{"compound": "GeW4Se10", "space_group": "P-3m1", "method": "HSE06", "calculated electronic band gap [eV]": 0.00}
{"compound": "Mg2NaAlTe4", "space_group": "I-42m", "method": "HSE06", "calculated minimum direct band gap [eV]": 3.056, "direction-averaged hole mass mh (harmonic mean) [m₀]": 0.485}
{"compound": "Sn2Sb2Te3S2", "space_group": "Cm", "method": "r2SCANh", "calculated electronic band gap [eV]": 0.49}
{"compound": "Ni8Mg intermetallic", "space_group": "I4/mmm", "method": "EAM (force field)", "volume per atom [Å³/atom]": 12.5}
{"compound": "SrCaY4O8", "space_group": "Amm2", "system": "-2.4% biaxial strain in the (001) plane", "method": "PET-OMAD-S (machine-learned potential)", "E(ε) − E(0) [meV per atom]": 12.41, "mean in-plane stress σ∥ (positive = tensile) [GPa]": -5.984}
{"compound": "magnesium zinc tungsten nitride (MgZn2WN4)", "space_group": "I-42m", "method": "WC", "formation energy [eV atom⁻¹]": -0.73}
{"compound": "lanthanum indium sulfide (LaInS2)", "space_group": "R-3m", "system": "+1.5% biaxial strain parallel to (0001)", "method": "HSE06", "conduction-band effective mass [m₀]": 0.96}
{"compound": "UFe2Si2", "space_group": "I4/mmm", "system": "+2.25% biaxial strain in the (001) plane", "method": "TM", "near-Fermi-level density of states (DOS, window half-width ≈ 0.2 eV) [states/eV per atom]": 0.756, "spin polarization around the Fermi energy [%]": 36.40, "largest on-site spin moment [μ_B]": 1.708}
{"compound": "TaCoNi2 intermetallic", "space_group": "Amm2", "method": "EAM (force field)", "volume per atom [Å³/atom]": 12.0}
{"compound": "MgLa2TiO6", "space_group": "R-3", "system": "on the lattice of MgLa2SnO6", "method": "r²SCAN", "average nearest-neighbor distance [Å]": 2.087, "average nearest-neighbor distance at the 6-coordinate Ti site [Å]": 1.988}
{"compound": "D03 Fe3Si", "system": "-4.5% axial strain along [111] at fixed cross-section", "method": "r²SCAN", "near-Fermi-level density of states (DOS, window half-width ≈ 0.2 eV) [states/eV per atom]": 0.685, "average Fermi velocity [10⁵ m/s]": 4.039, "spin polarization around the Fermi energy [%]": -31.54, "largest on-site spin moment [μ_B]": 2.629, "experimental value": "unstrained Fe3Si (DO3, Fm-3m): ordered moment = 2.2 μB (for Fe, B site)"}
{"compound": "strontium rhenium rhodium oxide (Sr2ReRhO6)", "space_group": "R-3", "method": "r²SCAN", "crystallographic density Dx [g/cm^3]": 7.471, "average nearest-neighbor distance [Å]": 2.078, "lattice parameter along the a axis [Å]": 5.657, "length of lattice vector c [Å]": 13.48, "average nearest-neighbor distance at the 6-coordinate Re site [Å]": 1.966}
{"compound": "sodium aluminum fluoride (Na2AlF6)", "space_group": "P-3m1", "system": "under an applied pressure of 15 GPa", "method": "PBEsol", "B0 [GPa]": 119}
{"compound": "ordered Zr0.5Hf0.5S1.75Se0.25", "space_group": "Cm", "system": "under an applied pressure of 8 GPa", "method": "PET-OMat-S+D3(BJ) (machine-learned potential)", "volume per atom [Å³/atom]": 19.7}
{"compound": "zirconium manganese oxide (ZrMnO4)", "space_group": "P2_1/c", "system": "under an applied pressure of 1.5 GPa", "method": "HSE06", "calculated minimum direct band gap [eV]": 2.399, "largest on-site spin moment [μ_B]": 2.934}
{"compound": "ordered Ta0.5Nb0.5RuIr2", "space_group": "Pmm2", "method": "r²SCAN", "formation energy [eV atom⁻¹]": -0.57}